- gas-phase dissociation CH2=CF⁻ → CF⁻ + CH2, parent molecule: 1-fluorovinyl radical: ωB97M-V//ωB97X-D3(BJ) (remark: not checked against measurements) E_diss at 0 K 6.45 eV
- near-interface Si dangling bond (back bonds: 2 Si, 1 O) in a HfO2/SiO2/Si(001) stack, 0.6 Å into the Si from interface 1, the upper (001) face of Si against SiO2, total charge 0, reaction: Si• + NH3 → Si-NH2 + H: LC-ωPBE + transition-state theory with a kT/h prefactor (remark: one path at one site in one model; the bonds that change differ from those named; the released atom ends up bonded, not free; may include a change elsewhere in the stack; the products have a lower arrangement; not checked against measurements) log10 of the ZPE-corrected reverse rate constant in s⁻¹ at 125 °C -0.3, log10 of the ZPE-corrected reverse rate constant in s⁻¹ at 400 °C 5.3
- a-SiCN:H (39 at.% H, Si36N22C28H54), reaction Si-CH3 + HCl → Si-Cl + CH4 of one molecule with one Si-CH3 bond, at a typical Si–C linkage of 1.86 Å, target Si bonded to 2 N and 2 C, leaving C to 3 H and 1 Si, with Si–C–X angles of 110°, 110° and 113°: rev-vdW-DF2 on r2SCAN+rVV10 geometries (remark: not checked against measurements; the glass is a bond-switching model) ΔE(free molecule + empty glass → pre-reaction complex) -0.17 eV
- AlH(CH3)2I(ads) → Al(CH3)2I(ads) + H(ads) on Al-terminated γ-TiAl(110): r2SCAN+rVV10//rev-vdW-DF2 (remark: the same calculation in rev-vdW-DF2 missed its lab check; an adsorbate has partly split; the slab's lower magnetic state isn't used; a reactant or product has no intact minimum) E_TS − E_IS, with the adsorbed reactant as initial state 0.00 eV